ScNbFe4 in F-43m / PET-OMat-S (machine-learned potential) / lowest zone-center optical phonon frequency (negative if imaginary) 139.3 cm⁻¹